Simulation summary

C14H12Cl2Te2 [No. 15]; HSE06; calculated least direct gap: 2.95 eV; calculated band gap with spin-orbit coupling: 2.90 eV; calculated least direct gap with spin-orbit coupling: 2.94 eV